DFT results

Formula & Symmetry & Method & Remark & E_mix (ref. Li5SbO5 and Na5SbO5, both C2/m) [meV per atom] \\
\hline
Li2Na3O5Sb & Cm & AM05 & doubtful: it includes the strain energy of another functional's geometry & 30.05 \\